Simulation summary

Formula; Case; Theory; Remark; Energy relative to the polar form [meV per 5-atom cell]
α-In₂Se₃-type Al₂O₃ monolayer; six-coordinated metals, centred central anion, AbCaB sequence, ferroelectric-phase cell; PBEsol; not checked against measurements; -44.20